* Ba$_3$BiO [Pm$\bar{3}$m]: r2SCAN volume 32.3 Å³/atom
* epsilon-FeSi [P213], (100) surface: the study of adsorption in HSE06 (starting from r2SCAN's structures) (remark: on one of two sides that nearly tie) adsorption energy of H by HSE06 -0.44 eV
* Hf$_3$PdN [Cmcm]: r2SCAN density 13.31 g/cm³, energy above competing phases -18 meV/atom, cohesive energy 6.80 eV/atom, states at Fermi level 0.43 per eV per atom
* CuAu-ordered Ga$_2$SbAs: HSE06 computed least direct gap 0.66 eV; vs measured: GaAs0.5Sb0.5 (alloy, F-43m): band gap = 0.81 eV
* Na2VF5 [P21/c]: r2SCAN+rVV10 volume 12.4 Å³/atom
* SrCaCd$_4$ [Imm2]: r2SCAN shear modulus 17 GPa, Young's modulus 43 GPa
* ordered Ga$_{0.875}$Al$_{0.125}$Bi [F$\bar{4}$3m]: r2SCAN+rVV10 net moment 0.00 μB/atom
* As$_2$TeSe$_2$ [P2$_1$/c]: HSE06 computed band gap 1.64 eV; vs measured: As2TeSe2 (amorphous): optical gap = 1.0 eV (298 K, glass; edge at 15% transmission, 0.178 cm thick (absorption about 8 cm-1), optical transmission)
* Sc$_2$SnO$_2$ [I4/mmm]: r2SCAN volume 17.1 Å³/atom
* Sr$_2$CrWO$_6$ [C2/m]: r2SCANh (remark: the magnetic order is undecided) largest atomic moment 2.24 μB, magnetisation 0.20 T, lead of parallel spins over the best other order 47 meV per magnetic atom
* chalcopyrite copper gallium telluride, Sb replacing Te: the study of a defect (r2SCAN+rVV10, against HSE06's band edges) defect's formation energy in mid-gap, under the growth that favours it 0.28 eV
* Cu16Cd7MnSi8S32 [Cm], (11-1) surface: r2SCAN surface energy 0.60 J/m2